{"compound": "SnBeAsP", "space_group": "No. 9", "method": "hybrid DFT (HSE06)", "calculated band-gap energy [eV]": 1.4}